Simulation summary

The (100) surface of Ge5Si3C2 (Imm2, orthorhombic) (slab thickness = 7.2 Å) was studied in mBEEF, where its average DOS within approximately ±0.2 eV of the Fermi level equals 0.255 states/eV per atom.